Task: estimate the HSE result for trigonal SrZrTeO<sub>6</sub> in P312, trigonal (at 3 GPa).
Answer: computed band gap 4.71 eV

Task: estimate the HSE03 result for WTe2 in P-6m2.
Answer: computed band gap 1.25 eV
Experimentally, WTe2 (1T', 6-layer polytype) has a band gap of 0.06 eV (quantum spin Hall monolayer on bilayer graphene/6H-SiC, ARPES).

Q: What does r2SCANh give for triclinic Mg<sub>3</sub>ZnAl<sub>2</sub>P<sub>2</sub>N<sub>8</sub> in P1, triclinic?
A: The computed band gap is 4.50 eV.

Task: estimate the r2SCAN50 result for trigonal Hg<sub>5</sub>ZnSe<sub>5</sub>Te in P3, trigonal (+3% biaxial strain in the (0001) plane).
Answer: computed band gap 2.38 eV

Q: What does DSH give for monoclinic C<sub>20</sub>F<sub>18</sub> in C2, monoclinic?
A: The computed band gap is 6.60 eV.

Task: estimate the BLYP result for FeCo2Ni in I4/mmm.
Answer: computed band gap 0.00 eV

Q: What does HSE give for BaSrZn2Cl8 in I-4?
A: The computed band gap is 6.03 eV.

Task: estimate the r²SCAN result for orthorhombic Mn<sub>6</sub>B<sub>2</sub>Si in Immm, orthorhombic (-2.4% biaxial strain in the (100) plane, other dimensions held).
Answer: computed band gap 0.00 eV